First-principles data

Formula & Theory & Remark & E_act vs. separately adsorbed reactants [eV] \\
\hline
CH3C(C)C(C)CH3 + O → CH3C(C)C(C)CH2 + OH reaction with all species adsorbed on Ru(10-11) & rev-vdW-DF2 & this method missed its lab check & 1.10 \\
the reaction CH3C(O)O* + O* → CH2C(O)O* + OH* on Mo(111) & RPBE//rev-vdW-DF2 & - & 0.65 \\
Ir(CH2CHCH2)2 + O → Ir(CH2CHCH2) + CH2CH(CH2)O reaction with all species adsorbed on Ir(211) & optB88-vdW//rev-vdW-DF2 & the same calculation in rev-vdW-DF2 missed its lab check; only an estimate, as no saddle converged & 2.49 \\
surface reaction between RhCl(PF3)2* and AlH3* giving Rh(PF3)2* and AlH3Cl* on rhodium (111) & optB88-vdW//rev-vdW-DF2 & the same calculation in rev-vdW-DF2 missed its lab check & 0.35 \\